Gd<sub>3</sub>CCl<sub>3</sub> (I4<sub>1</sub>32) / DFT-r2SCAN / V<sub>zz</sub> at the Cl nucleus 2.52 ×10²¹ V/m² / electric field gradient asymmetry η at the chlorine nucleus 0.46 / Cl quadrupolar coupling constant C<sub>Q</sub> (absolute value) 4.98 MHz / highest-frequency Cl NQR line 2.58 MHz
BaLi<sub>2</sub>Cs<sub>2</sub>I<sub>6</sub> (C2/m) / r2SCAN+rVV10 / V<sub>zz</sub> at the Cs nucleus -2.54 ×10²¹ V/m² / electric field gradient asymmetry η at the cesium nucleus 0.45 / Cs quadrupolar coupling constant C<sub>Q</sub> (absolute value) 0.210 MHz / highest-frequency Cs NQR line 0.044 MHz / V<sub>zz</sub> at the Li nucleus 0.21 ×10²¹ V/m² / electric field gradient asymmetry η at the lithium nucleus 0.09
SrZnOSe (P63mc) / DFT-r2SCAN / V<sub>zz</sub> at the Sr nucleus 9.85 ×10²¹ V/m² / electric field gradient asymmetry η at the strontium nucleus 0.00 / Sr quadrupolar coupling constant C<sub>Q</sub> (absolute value) 72.7 MHz / highest-frequency Sr NQR line 12.1 MHz / V<sub>zz</sub> at the Zn nucleus -7.12 ×10²¹ V/m² / electric field gradient asymmetry η at the zinc nucleus 0.00
vacancy-ordered double perovskite rubidium hexabromopalladate(IV) / r2SCAN+rVV10 / V<sub>zz</sub> at the Rb nucleus 0.00 ×10²¹ V/m² / V<sub>zz</sub> at the Pd nucleus 0.00 ×10²¹ V/m² / V<sub>zz</sub> at the Br nucleus 55.1 ×10²¹ V/m² / electric field gradient asymmetry η at the bromine nucleus 0.00 / Br quadrupolar coupling constant C<sub>Q</sub> (absolute value) 412 MHz / highest-frequency Br NQR line 206 MHz
Ag<sub>7</sub>MgBa<sub>2</sub> (P-4m2) / DFT-r2SCAN / V<sub>zz</sub> at the Ba nucleus 1.83 ×10²¹ V/m² / electric field gradient asymmetry η at the barium nucleus 0.52 / Ba quadrupolar coupling constant C<sub>Q</sub> (absolute value) 10.4 MHz / highest-frequency Ba NQR line 5.44 MHz / V<sub>zz</sub> at the Mg nucleus 0.32 ×10²¹ V/m² / electric field gradient asymmetry η at the magnesium nucleus 0.00
Cs2CdZrS4 (Fddd) / r2SCAN+rVV10 / V<sub>zz</sub> at the Cs nucleus 4.86 ×10²¹ V/m² / electric field gradient asymmetry η at the cesium nucleus 0.16 / Cs quadrupolar coupling constant C<sub>Q</sub> (absolute value) 0.403 MHz / highest-frequency Cs NQR line 0.086 MHz / V<sub>zz</sub> at the Cd nucleus -7.09 ×10²¹ V/m² / electric field gradient asymmetry η at the cadmium nucleus 0.12
SrAl<sub>3</sub>CmO<sub>7</sub> (Cmm2) / DFT-r2SCAN / V<sub>zz</sub> at the Sr nucleus -7.10 ×10²¹ V/m² / electric field gradient asymmetry η at the strontium nucleus 0.24 / Sr quadrupolar coupling constant C<sub>Q</sub> (absolute value) 52.4 MHz / highest-frequency Sr NQR line 8.69 MHz
RuCrV<sub>2</sub> (P4/mmm) / DFT-r2SCAN / V<sub>zz</sub> at the V nucleus 0.18 ×10²¹ V/m² / electric field gradient asymmetry η at the vanadium nucleus 0.17 / V quadrupolar coupling constant C<sub>Q</sub> (absolute value) 0.230 MHz / highest-frequency V NQR line 0.049 MHz / V<sub>zz</sub> at the Cr nucleus -1.59 ×10²¹ V/m² / electric field gradient asymmetry η at the chromium nucleus 0.00